First-principles data

compound  symmetry  system  theory  average volume per atom [Å^3/atom]
Ba4H4At3I  I4mm  -  r2SCAN+SOC  31
CuAgCoBr4  I-4  +1.5% uniaxial strain along [110]  r2SCAN+rVV10  27
MgBe4SSe4  I-4m2  -  GGA-PBEsol  18
CdZn2Te3  P3m1  -  PET-OMat-S (machine-learned potential)  32
TiZr5C3  R3  -  r2SCAN+SOC  17
chalcopyrite magnesium silicon arsenide  -  -  PET-OMat-S (machine-learned potential)  24
ordered Ba0.5Sr0.5MoO4  Pm  -1.6% biaxial strain in the (100) plane  HSE  17
Ti2V3Mn  R-3m  -  HSE  14
ordered Cd0.5Hg0.5S  P3m1  2 + 2 superlattice  r²SCAN  26
CuGePTe  R3m  -  GGA-PBEsol  23
Ba2ZrPdO6  Fm-3m  -  BEEF-vdW  14
TiTaHfRu3  P3m1  -  SOGGA  15